Computed values

strontium hexafluorotitanate(001) (space group Fm-3m), 12.8 Å film
functional: HSE
CBM depth below vacuum: 3.66 eV

HgZn2Te3(010) (space group Imm2), 6.6 Å film
functional: DFT-LDA
CBM depth below vacuum: 3.79 eV

ScNbPt2Sn2 (space group Pmn21), (100) surface, 4.4 Å film
functional: GGA-PBEsol
CBM depth below vacuum: 4.19 eV

MgLa2O4(110) (space group Cmce), 5.0 Å film
functional: HSE
CBM depth below vacuum: 1.08 eV